Simulation summary

Compound, Symmetry, System, Method, Remark, Substitution energy [eV]
Hf2 Se8 Ta1 Ti1, No. 10, "Te replacing Se (site 2 of 4), 1 in 16", r2SCAN+rVV10+SOC, doubtful: it includes the strain energy of another functional's geometry, 0.70
two-layer pseudowollastonite (calcium metasilicate), -, "Cr replacing Si (site 2 of 2), 1 in 6", r2SCAN+rVV10, doubtful: it includes the strain energy of another functional's geometry, 3.57
Nb13 Rh3, No. 38, "Au replacing Rh (next to 12 Nb and 2 Rh), 1 in 6", PET-MAD-S 1.6 (machine-learned potential), -, 0.66
Sn1 Ti3, No. 221, "Cd replacing Sn, 1 in 8", rVV10+SOC, -, 0.92
Ag2 Hg1 Se2 Sn1 Te2, No. 5, "Cd replacing Ag, 1 in 8", DFT-r2SCAN, -, -0.49
Fe2CoNi9, P4/mmm, "Al substituting for Co, 1 in 4", DFT-PBEsol, -, -1.85
Ga5 In3 P2 Sb6, No. 25, "Se replacing P (next to 2 Ga and 2 In), 1 in 4", PET-OMAD-S (machine-learned potential), -, -0.38
hexagonal tungsten disilicide, -, "Be replacing Si, 1 in 18", PET-MAD-S 1.6 (machine-learned potential), -, -0.56
Nb14 Sn1 V1, No. 123, "Mo replacing Nb (site 3 of 5), 1 in 28", SCAN+rVV10, doubtful: it includes the strain energy of another functional's geometry, -0.12
Ag11 Sr3, No. 12, "Hf replacing Sr (16-fold site), 1 in 6", DFT-r2SCAN, doubtful: it includes the strain energy of another functional's geometry, 2.32
Ag4 Ga1 Sn3 Sr2, No. 21, "Na replacing Sr, 1 in 6", BEEF-vdW, -, 1.59
gamma-magnesium orthogermanate, -, "Cd replacing Ge, 1 in 8", DFT (LDA), doubtful: it includes the strain energy of another functional's geometry, 6.88
Zr2PdNi3Al2, P3m1, "Sn substituting for Al (next to 3 Ni and 3 Pd), 1 in 8", DFT-r2SCAN, -, 0.54
HfZrMoN3, P-6m2, "Ti substituting for Zr (site 1 of 2), 1 in 8", DFT-PBEsol, -, 0.09
PtPd9Ag2, P4/mmm, "Mg substituting for Ag, 1 in 4", SevenNet-l3i5 (machine-learned potential), -, -2.04
Ta2Nb2Mn, I4/mmm, "W substituting for Ta, 1 in 10", DFT-PBEsol, -, 0.26
Cl2 Cu1 Ga1 I2, No. 1, "Te replacing Cl (site 1 of 2), 1 in 12", r2SCAN+D4, doubtful: it includes the strain energy of another functional's geometry, 2.01
Mg2 Mn1 S8 Sc3, No. 166, "Na replacing Mg, 1 in 4", TM, doubtful: it includes the strain energy of another functional's geometry, 1.16
B2 VRu, Pm-3m, "Re substituting for V, 1 in 16", PET-OMat-S (machine-learned potential), -, 0.90
Cd1 Hg1 Se1 Te1, No. 115, "I replacing Te (next to 4 Hg), 1 in 8", SOGGA11, -, 0.39
PdTe2, P-3m1, "Hf substituting for Pd, 1 in 9", PET-OMAD-S (machine-learned potential), -, -0.03
Au4 Cu3 Zn1, No. 12, "Cd replacing Cu (next to 8 Au and 4 Zn), 1 in 12", optB88-vdW, doubtful: it includes the strain energy of another functional's geometry, -0.12
As4 Cu1 Hf2, No. 115, "Ag replacing Cu, 1 in 4", SevenNet-0 (machine-learned potential), -, 0.40
Sc12TiIn3, P4/mmm, "Mg substituting for In (site 1 of 2), 1 in 6", PET-OMAD-S (machine-learned potential), -, 1.49